Calculated properties

## a-SiC:H with 42 at.% H (modeled as Si<sub>40</sub>C<sub>44</sub>H<sub>60</sub>), one CO2 molecule, at one supercell's bottleneck, with a closest O–H contact of 2.02 Å and its centre 1.73 Å from the nearest atom of the empty host
rev-vdW-DF2 on r2SCAN+rVV10 geometries results
remark: not checked against measurements; the glass is a bond-switching model; for the intact gas, which may also react with the glass
bottleneck energy of the easiest permeation path through the glass, relative to the permeant in vacuum: 1.28 eV
energy barrier for diffusion along the easiest path through the glass (highest point minus lowest-energy site): 1.38 eV

## SiO<sub>2</sub> with an amorphous structure, one H2O molecule, at one supercell's bottleneck, with a closest H–O contact of 1.86 Å and its centre 2.48 Å from the nearest atom of the empty host
r2SCAN on r2SCAN+rVV10 geometries results
remark: the same calculation in r2SCAN+rVV10 missed its lab check on average over such films; a learned potential made the glass; the gas only turns or shifts at the saddle; the barrier is only a lower bound for its path; one of the path's saddles is unconfirmed, so the barrier may be too low; the top is approximate, as no saddle converged
bottleneck energy of the easiest permeation path through the glass, relative to the permeant in vacuum: -0.05 eV
energy barrier for diffusion along the easiest path through the glass (highest point minus lowest-energy site): 0.28 eV

## amorphous TiO2, one He atom, at one cell's bottleneck, in a ring of 4 Ti and 4 O atoms, centred 1.87 Å from the nearest atom of the undisturbed glass, closest contact He to O 2.00 Å
rev-vdW-DF2 on r2SCAN+rVV10 geometries results
remark: not checked against measurements; a learned potential made the glass
bottleneck energy of the easiest permeation path through the glass, relative to the permeant in vacuum: 1.34 eV
energy barrier for diffusion along the easiest path through the glass (highest point minus lowest-energy site): 1.15 eV

## a-SiN:H ([H] = 20 at.%, cell composition Si<sub>44</sub>N<sub>62</sub>H<sub>26</sub>), one N2 molecule
rev-vdW-DF2 on r2SCAN+rVV10 geometries results
remark: not checked against measurements; the glass is a bond-switching model; for the intact gas, which may also react with the glass
median permeation activation energy E<sub>P</sub> (5 cells, maximum along the most favorable pathway through the glass, measured from the free gas): 2.79 eV
diffusion energy barrier ΔE<sub>diff</sub> (top of the easiest pathway through the glass, with the lowest-energy site as zero), median value for 5 cells: 2.25 eV

## a-Si:H (10% H, H<sub>12</sub>Si<sub>108</sub> cell), one CO molecule, at the bottleneck of one cell, 16-membered Si ring, centered 1.37 Å from the nearest atom of the unperturbed glass, shortest contact C–H 1.89 Å
PBE0-D3(BJ) on r2SCAN+rVV10 geometries results
remark: not checked against measurements; a learned potential made the glass; for the intact gas, which may also react with the glass
bottleneck energy of the easiest permeation path through the glass, relative to the permeant in vacuum: 1.38 eV
energy barrier for diffusion along the easiest path through the glass (highest point minus lowest-energy site): 1.40 eV

## organosilicate glass (SiCOH) with one methyl group to each Si (modelled as Si22C22O33H66), one N2 molecule, at one cell's bottleneck, centred 1.55 Å from the nearest atom of the undisturbed glass, closest contact N to H 2.46 Å
r2SCAN+rVV10 results
remark: not checked against measurements; the glass is a bond-switching model; what the saddle joins is unconfirmed; the top is approximate, as no saddle converged
bottleneck energy of the easiest permeation path through the glass, relative to the permeant in vacuum: 0.25 eV
energy barrier for diffusion along the easiest path through the glass (highest point minus lowest-energy site): 0.46 eV
ZPVE contribution to the permeation energy barrier: 0.03 eV

## amorphous SiO<sub>2</sub> with one OH group per six Si atoms (Si<sub>36</sub>O<sub>75</sub>H<sub>6</sub> model), one H2 molecule, at the critical doorway of a single cell, a ring made of 9 Si and 9 O, centred 1.75 Å from the nearest atom in the unperturbed glass structure, closest approach (H–H) of 2.06 Å
r2SCAN on r2SCAN+rVV10 geometries results
remark: not checked against measurements; the glass is a bond-switching model
bottleneck energy of the easiest permeation path through the glass, relative to the permeant in vacuum: 0.39 eV
energy barrier for diffusion along the easiest path through the glass (highest point minus lowest-energy site): 0.45 eV

## Al<sub>2</sub>SiO<sub>5</sub> with an amorphous structure, one N2 molecule
r2SCAN+rVV10 results
remark: not checked against measurements; a learned potential made the glass; in some cells a lower path may be missing, or the top is approximate, as no saddle converged
median permeation activation energy E<sub>P</sub> (5 cells, maximum along the most favorable pathway through the glass, measured from the free gas): 2.91 eV
ZPE-corrected permeation barrier (highest point on the lowest-barrier path through the glass, relative to the free gas, median of 5 cells): 2.98 eV

## hydrogenated amorphous carbon (a-C:H) with 36% H (modelled as C96H54), one CO2 molecule, at one cell's bottleneck, in a ring of 21 C atoms, centred 1.52 Å from the nearest atom of the undisturbed glass, closest contact O to H 1.83 Å
r2SCAN+rVV10 results
remark: not checked against measurements; the glass is a bond-switching model; for the intact gas, which may also react with the glass
bottleneck energy of the easiest permeation path through the glass, relative to the permeant in vacuum: 1.97 eV
energy barrier for diffusion along the easiest path through the glass (highest point minus lowest-energy site): 1.90 eV
ZPVE contribution to the permeation energy barrier: 0.04 eV

## OSG (SiCOH) with two methyl groups per three Si atoms (modeled as Si<sub>27</sub>C<sub>18</sub>O<sub>45</sub>H<sub>54</sub>), one H2O molecule, single-cell bottleneck, center-to-nearest-atom distance 2.37 Å in the pristine glass, closest gas–glass approach 2.08 Å between H and H
PBE0-D3(BJ) on r2SCAN+rVV10 geometries results
remark: not checked against measurements; the glass is a bond-switching model; a lower path may be missing
bottleneck energy of the easiest permeation path through the glass, relative to the permeant in vacuum: -0.17 eV
energy barrier for diffusion along the easiest path through the glass (highest point minus lowest-energy site): 0.33 eV

## amorphous SiBCN with 8% H (modelled as Si28B24N54C8H10), one triplet O2 molecule
r2SCAN+rVV10 results
remark: not checked against measurements; the glass is a bond-switching model; the search can miss sites where the gas takes an electron or reacts; for the intact gas, which may also react with the glass; may be too low, as a cell with no path isn't counted; in some cells another electronic state may be lower, or the gas reacts beyond the saddle, or counted from a lower form of the glass, or the gas is partly an ion, which semilocal DFT favours, or some of the gas's spin passes to the glass
median permeation activation energy E<sub>P</sub> (4 cells, maximum along the most favorable pathway through the glass, measured from the free gas): 1.04 eV
ZPE-corrected permeation barrier (highest point on the lowest-barrier path through the glass, relative to the free gas, median of 4 cells): 1.09 eV

## a-SiOCN (11 at.% H, Si<sub>40</sub>O<sub>40</sub>N<sub>18</sub>C<sub>10</sub>H<sub>14</sub> supercell), one HF molecule, at one supercell's bottleneck, with a closest H–O contact of 2.33 Å and its centre 2.55 Å from the nearest atom of the empty host
r2SCAN on r2SCAN+rVV10 geometries results
remark: not checked against measurements; the glass is a bond-switching model; for the intact gas, which may also react with the glass
bottleneck energy of the easiest permeation path through the glass, relative to the permeant in vacuum: -0.25 eV
energy barrier for diffusion along the easiest path through the glass (highest point minus lowest-energy site): 0.37 eV

## InGaZnO<sub>4</sub> with an amorphous structure, one H2 molecule, at the bottleneck of one simulation cell, within a ring of 3 Ga, 1 In and 4 O, centered 1.88 Å from the nearest atom of the unperturbed glass, shortest contact H···O 1.95 Å
PBE0-D3(BJ) on r2SCAN+rVV10 geometries results
remark: not checked against measurements; a learned potential made the glass; for the intact gas, which may also react with the glass
bottleneck energy of the easiest permeation path through the glass, relative to the permeant in vacuum: 1.64 eV
energy barrier for diffusion along the easiest path through the glass (highest point minus lowest-energy site): 1.76 eV

## P-doped silica glass (PSG, atomic P/Si = 1/8, Si<sub>32</sub>P<sub>4</sub>O<sub>74</sub> supercell), one CH4 molecule, at the bottleneck of one simulation cell, within a ring of 7 Si, 2 P and 9 O, centered 1.8 Å from the nearest atom of the unperturbed glass, shortest contact H···O 2.02 Å
r2SCAN on r2SCAN+rVV10 geometries results
remark: not checked against measurements; the glass is a bond-switching model
bottleneck energy of the easiest permeation path through the glass, relative to the permeant in vacuum: 1.95 eV
energy barrier for diffusion along the easiest path through the glass (highest point minus lowest-energy site): 1.99 eV

## amorphous sp²-bonded BN, one HF molecule
rev-vdW-DF2 on r2SCAN+rVV10 geometries results
remark: not checked against measurements; the glass is a bond-switching model; for the intact gas, which may also react with the glass; may be too low, as a cell with no path isn't counted; in some cells the gas reacts beyond the saddle
median permeation activation energy E<sub>P</sub> (2 cells, maximum along the most favorable pathway through the glass, measured from the free gas): 1.25 eV
diffusion energy barrier ΔE<sub>diff</sub> (top of the easiest pathway through the glass, with the lowest-energy site as zero), median value for 2 cells: 1.79 eV

## amorphous Si<sub>42</sub>C<sub>10</sub>O<sub>64</sub> cell representing H-free SiOC with 9 at.% C, one HF molecule, at the bottleneck of one simulation cell, within a ring of 13 Si, 1 C and 12 O, centered 2.87 Å from the nearest atom of the unperturbed glass, shortest contact H···O 2.29 Å
PBE0-D3(BJ) on r2SCAN+rVV10 geometries results
remark: not checked against measurements; the glass is a bond-switching model; for the intact gas, which may also react with the glass; a lower path may be missing
bottleneck energy of the easiest permeation path through the glass, relative to the permeant in vacuum: -0.19 eV
energy barrier for diffusion along the easiest path through the glass (highest point minus lowest-energy site): 0.27 eV

## hydrogenated amorphous silicon carbon nitride (SiCN:H) with 21 at.% H (model composition Si<sub>46</sub>N<sub>32</sub>C<sub>26</sub>H<sub>28</sub>), one Xe atom
r2SCAN+rVV10 results
remark: not checked against measurements; the glass is a bond-switching model; in some cells counted from a lower form of the glass, or the gas only turns or shifts at the saddle
median permeation activation energy E<sub>P</sub> (5 cells, maximum along the most favorable pathway through the glass, measured from the free gas): 4.49 eV
ZPE-corrected permeation barrier (highest point on the lowest-barrier path through the glass, relative to the free gas, median of 5 cells): 4.51 eV
diffusion energy barrier ΔE<sub>diff</sub> (top of the easiest pathway through the glass, with the lowest-energy site as zero), median value for 5 cells: 4.28 eV
ZPE-corrected E<sub>a</sub> for diffusion (energy maximum on the lowest-barrier route through the amorphous solid, relative to the deepest site, median of 5 cells): 4.29 eV

## carbon-doped oxide (SiCOH) with one CH3 for every three Si (amorphous Si<sub>30</sub>C<sub>10</sub>O<sub>55</sub>H<sub>30</sub> model), one CH4 molecule, single-cell bottleneck, center-to-nearest-atom distance 1.53 Å in the pristine glass, closest gas–glass approach 2.12 Å between H and H
r2SCAN+rVV10 results
remark: not checked against measurements; the glass is a bond-switching model; a lower path may be missing
bottleneck energy of the easiest permeation path through the glass, relative to the permeant in vacuum: 0.65 eV
energy barrier for diffusion along the easiest path through the glass (highest point minus lowest-energy site): 0.94 eV
ZPVE contribution to the permeation energy barrier: 0.09 eV

## HfO<sub>2</sub> with an amorphous structure, one Ar atom
PBE0-D3(BJ) on r2SCAN+rVV10 geometries results
remark: not checked against measurements; a learned potential made the glass; in some cells a lower path may be missing
median permeation activation energy E<sub>P</sub> (5 cells, maximum along the most favorable pathway through the glass, measured from the free gas): 5.35 eV
diffusion energy barrier ΔE<sub>diff</sub> (top of the easiest pathway through the glass, with the lowest-energy site as zero), median value for 5 cells: 3.51 eV

## amorphous fluorinated silicon oxide (SiOF) with 7 at.% fluorine (simulation cell Si<sub>36</sub>F<sub>8</sub>O<sub>68</sub>), one Kr atom
r2SCAN on r2SCAN+rVV10 geometries results
remark: not checked against measurements; the glass is a bond-switching model
median permeation activation energy E<sub>P</sub> (5 cells, maximum along the most favorable pathway through the glass, measured from the free gas): 1.22 eV
diffusion energy barrier ΔE<sub>diff</sub> (top of the easiest pathway through the glass, with the lowest-energy site as zero), median value for 5 cells: 1.23 eV

## amorphous Si4O5N2, one Cl2 molecule, at one cell's bottleneck, in a ring of 6 Si, 3 N and 3 O atoms, centred 1.85 Å from the nearest atom of the undisturbed glass, closest contact Cl to Si 2.66 Å
rev-vdW-DF2 on r2SCAN+rVV10 geometries results
remark: not checked against measurements; a learned potential made the glass; for the intact gas, which may also react with the glass
bottleneck energy of the easiest permeation path through the glass, relative to the permeant in vacuum: 2.64 eV
energy barrier for diffusion along the easiest path through the glass (highest point minus lowest-energy site): 3.08 eV

## borophosphosilicate glass (BPSG) with 3 B and 2 P atoms per 14 Si atoms (Si<sub>28</sub>B<sub>6</sub>P<sub>4</sub>O<sub>75</sub> cell), one N2 molecule, bottleneck in one amorphous cell, ringed by 9 Si, 2 B and 11 O atoms, centred 1.99 Å from the closest atom of the unperturbed matrix, shortest contact d(N–B) = 2.56 Å
r2SCAN on r2SCAN+rVV10 geometries results
remark: not checked against measurements; the glass is a bond-switching model
bottleneck energy of the easiest permeation path through the glass, relative to the permeant in vacuum: 1.19 eV
energy barrier for diffusion along the easiest path through the glass (highest point minus lowest-energy site): 1.19 eV

## Nb<sub>2</sub>O<sub>5</sub> with an amorphous structure, one Ar atom
r2SCAN on r2SCAN+rVV10 geometries results
remark: not checked against measurements; a learned potential made the glass; in some cells the top is approximate, as no saddle converged
median permeation activation energy E<sub>P</sub> (5 cells, maximum along the most favorable pathway through the glass, measured from the free gas): 2.58 eV
diffusion energy barrier ΔE<sub>diff</sub> (top of the easiest pathway through the glass, with the lowest-energy site as zero), median value for 5 cells: 2.15 eV

## HfSiO<sub>4</sub> with an amorphous structure, one H2O molecule, at one supercell's bottleneck, with a closest H–O contact of 1.71 Å and its centre 1.93 Å from the nearest atom of the empty host
PBE0-D3(BJ) on r2SCAN+rVV10 geometries results
remark: not checked against measurements; a learned potential made the glass; for the intact gas, which may also react with the glass; the gas only turns or shifts at the saddle; the barrier is only a lower bound for its path
bottleneck energy of the easiest permeation path through the glass, relative to the permeant in vacuum: 0.80 eV
energy barrier for diffusion along the easiest path through the glass (highest point minus lowest-energy site): 2.48 eV